Crystal  Space group  System  Functional  Remark  log₁₀ ceq (dissolved P atoms per host atom, T = 100 °C)  log₁₀ ceq (dissolved P atoms per host atom, T = 400 °C)  log₁₀ ceq (dissolved P atoms per host atom, T = 800 °C)
Ru  #194  P at an interstitial site (P_i), under 1 bar each of PH3 and H2, if no compound forms  RPBE on rescaled r2SCAN geometries  not checked against measurements; the small cell strains the interstitial, raising its energy  -43.0  -23.8  -14.7